Within PBEsol on HSE06 bands+SOC, orthorhombic SnHfO₄ (No. 65) ((001) biaxial strain, ε = +1%) is found to have an electron mobility at 300 K (mean over directions) of 192.1 cm²/(V s), an electron mobility at 300 K (in the strained plane, on average) of 181.3 cm²/(V s) and an electron mobility at 300 K (normal to the strained plane) of 213.7 cm²/(V s).
Within PBEsol on HSE06 bands+SOC, orthorhombic AlBNP (No. 26) is found to have an electron mobility at 300 K (mean over directions) of 105.2 cm²/(V s), an electron mobility at 300 K (in the strained plane, on average) of 141.9 cm²/(V s), an electron mobility at 300 K (normal to the strained plane) of 31.93 cm²/(V s), a hole mobility at 300 K (mean over directions) of 143.2 cm²/(V s), a hole mobility at 300 K (in the strained plane, on average) of 176.0 cm²/(V s) and a hole mobility at 300 K (normal to the strained plane) of 77.56 cm²/(V s).
tetragonal AlGa₂P₃ (No. 119) was studied in PBEsol on HSE06 bands+SOC, where its electron mobility at 300 K (mean over directions) equals 312.7 cm²/(V s), its electron mobility at 300 K (in the basal plane) equals 307.8 cm²/(V s), its electron mobility at 300 K (along c) equals 322.6 cm²/(V s), its electron mobility at 300 K (in the strained plane, on average) equals 307.8 cm²/(V s), its electron mobility at 300 K (normal to the strained plane) equals 322.6 cm²/(V s) and its hole mobility at 300 K (mean over directions) equals 181.7 cm²/(V s).
tetragonal aluminum thiophosphate (No. 82) was studied in PBEsol on HSE06 bands+SOC, where its electron mobility at 300 K (mean over directions) equals 37.81 cm²/(V s), its electron mobility at 300 K (in the basal plane) equals 30.72 cm²/(V s), its electron mobility at 300 K (along c) equals 52.01 cm²/(V s), its hole mobility at 300 K (mean over directions) equals 16.01 cm²/(V s), its hole mobility at 300 K (in the basal plane) equals 15.16 cm²/(V s) and its hole mobility at 300 K (along c) equals 17.72 cm²/(V s).
trigonal GeSi₂ (No. 164) ((0001) biaxial strain, ε = +1%) was studied in PBEsol on HSE06 bands+SOC (remark: doubtful), where its electron mobility at 300 K (mean over directions) equals 1100 cm²/(V s), its electron mobility at 300 K (in the strained plane, on average) equals 1179 cm²/(V s), its electron mobility at 300 K (normal to the strained plane) equals 943.8 cm²/(V s), its hole mobility at 300 K (mean over directions) equals 2063 cm²/(V s), its hole mobility at 300 K (in the strained plane, on average) equals 853.2 cm²/(V s) and its hole mobility at 300 K (normal to the strained plane) equals 4483 cm²/(V s).
zinc-blende CdS (F-43m) (-1% uniaxial strain along [110]) was studied in PBEsol on HSE06 bands+SOC, where its electron mobility at 300 K (mean over directions) equals 414.2 cm²/(V s), its electron mobility at 300 K (along the stress) equals 406.5 cm²/(V s), its electron mobility at 300 K (across the stress, on average) equals 418.1 cm²/(V s), its hole mobility at 300 K (mean over directions) equals 34.31 cm²/(V s), its hole mobility at 300 K (along the stress) equals 52.20 cm²/(V s) and its hole mobility at 300 K (across the stress, on average) equals 25.37 cm²/(V s). Experimentally, unstrained CdS (sphalerite, F-43m) has an electron mobility of 20 cm²/(V s). Experimentally, unstrained CdS (wurtzite, P63mc) has a hole mobility of 50 cm²/(V s) (300 K).
MgCdTe2 (P-4m2) was studied in PBEsol on HSE06 bands+SOC, where its electron mobility at 300 K (mean over directions) equals 550.4 cm²/(V s), its electron mobility at 300 K (in the basal plane) equals 558.4 cm²/(V s), its electron mobility at 300 K (along c) equals 534.5 cm²/(V s), its hole mobility at 300 K (mean over directions) equals 48.45 cm²/(V s), its hole mobility at 300 K (in the basal plane) equals 49.31 cm²/(V s) and its hole mobility at 300 K (along c) equals 46.71 cm²/(V s).
Within PBEsol on HSE06 bands+SOC, trigonal TiSi₃C₄ (No. 156) is found to have an electron mobility at 300 K (mean over directions) of 131.1 cm²/(V s), an electron mobility at 300 K (in the basal plane) of 196.4 cm²/(V s), an electron mobility at 300 K (along c) of 0.528 cm²/(V s), a hole mobility at 300 K (mean over directions) of 79.81 cm²/(V s), a hole mobility at 300 K (in the basal plane) of 110.6 cm²/(V s) and a hole mobility at 300 K (along c) of 18.22 cm²/(V s).
tetragonal AlInSb₂ (No. 115) ((001) biaxial strain, ε = +1%) was studied in PBEsol on HSE06 bands+SOC, where its electron mobility at 300 K (mean over directions) equals 7936 cm²/(V s), its electron mobility at 300 K (in the strained plane, on average) equals 7842 cm²/(V s), its electron mobility at 300 K (normal to the strained plane) equals 8125 cm²/(V s), its hole mobility at 300 K (mean over directions) equals 360.0 cm²/(V s), its hole mobility at 300 K (in the strained plane, on average) equals 356.8 cm²/(V s) and its hole mobility at 300 K (normal to the strained plane) equals 366.6 cm²/(V s). Experimentally, unstrained Al0.5In0.5Sb (alloy, F-43m) has a hole mobility of 80 cm²/(V s) (298 K).
hexagonal AgCsTe (No. 194) was studied in PBEsol on HSE06 bands+SOC, where its electron mobility at 300 K (mean over directions) equals 444.6 cm²/(V s), its electron mobility at 300 K (in the basal plane) equals 572.3 cm²/(V s), its electron mobility at 300 K (along c) equals 189.2 cm²/(V s), its hole mobility at 300 K (mean over directions) equals 135.5 cm²/(V s), its hole mobility at 300 K (in the basal plane) equals 192.9 cm²/(V s) and its hole mobility at 300 K (along c) equals 20.83 cm²/(V s).
orthorhombic AlB₂N₃ (No. 44) ((010) biaxial strain, ε = -1%) was studied in PBEsol on HSE06 bands+SOC, where its electron mobility at 300 K (mean over directions) equals 666.4 cm²/(V s), its electron mobility at 300 K (in the strained plane, on average) equals 682.6 cm²/(V s), its electron mobility at 300 K (normal to the strained plane) equals 634.1 cm²/(V s), its hole mobility at 300 K (mean over directions) equals 164.3 cm²/(V s), its hole mobility at 300 K (in the strained plane, on average) equals 233.7 cm²/(V s) and its hole mobility at 300 K (normal to the strained plane) equals 25.69 cm²/(V s).
InBN2 (P-4m2) (at 3 GPa) was studied in PBEsol on HSE06 bands+SOC, where its electron mobility at 300 K (mean over directions) equals 696.9 cm²/(V s), its electron mobility at 300 K (in the basal plane) equals 707.9 cm²/(V s), its electron mobility at 300 K (along c) equals 674.8 cm²/(V s), its hole mobility at 300 K (mean over directions) equals 86.36 cm²/(V s), its hole mobility at 300 K (in the basal plane) equals 87.73 cm²/(V s) and its hole mobility at 300 K (along c) equals 83.63 cm²/(V s).
hexagonal zinc telluride (No. 186) was studied in PBEsol on HSE06 bands+SOC, where its electron mobility at 300 K (mean over directions) equals 1190 cm²/(V s), its electron mobility at 300 K (in the basal plane) equals 1110 cm²/(V s), its electron mobility at 300 K (along c) equals 1351 cm²/(V s), its electron mobility at 300 K (along the stress) equals 1351 cm²/(V s), its electron mobility at 300 K (across the stress, on average) equals 1110 cm²/(V s) and its hole mobility at 300 K (mean over directions) equals 149.3 cm²/(V s). Measurements on ZnTe (F-43m) find an electron mobility of 350 cm²/(V s) and a hole mobility of 100 cm²/(V s) (298 K). Measurements on ZnTe (phase not stated) find an electron mobility of 340 cm²/(V s) (single crystal, n-type, strongly illuminated). Measurements on ZnTe (sphalerite, F-43m) find an electron mobility of 340 cm²/(V s) (298 K).
Within PBEsol on HSE06 bands+SOC, Al2CS (P-4m2) (at 3 GPa) is found to have an electron mobility at 300 K (mean over directions) of 909.2 cm²/(V s), an electron mobility at 300 K (in the basal plane) of 901.4 cm²/(V s), an electron mobility at 300 K (along c) of 925.0 cm²/(V s), a hole mobility at 300 K (mean over directions) of 181.9 cm²/(V s), a hole mobility at 300 K (in the basal plane) of 123.6 cm²/(V s) and a hole mobility at 300 K (along c) of 298.6 cm²/(V s).
B3 magnesium selenide ((111) biaxial strain, ε = -1.2%) was studied in PBEsol on HSE06 bands+SOC, where its electron mobility at 300 K (mean over directions) equals 321.4 cm²/(V s), its electron mobility at 300 K (in the strained plane, on average) equals 316.2 cm²/(V s), its electron mobility at 300 K (normal to the strained plane) equals 331.8 cm²/(V s), its hole mobility at 300 K (mean over directions) equals 21.77 cm²/(V s), its hole mobility at 300 K (in the strained plane, on average) equals 28.31 cm²/(V s) and its hole mobility at 300 K (normal to the strained plane) equals 8.701 cm²/(V s).
Within PBEsol on HSE06 bands+SOC, CaMgSe2 (P4/mmm) (remark: doubtful) is found to have an electron mobility at 300 K (mean over directions) of 87.33 cm²/(V s), an electron mobility at 300 K (in the basal plane) of 82.36 cm²/(V s), an electron mobility at 300 K (along c) of 97.28 cm²/(V s), an electron mobility at 300 K (in the strained plane, on average) of 89.82 cm²/(V s) and an electron mobility at 300 K (normal to the strained plane) of 82.36 cm²/(V s).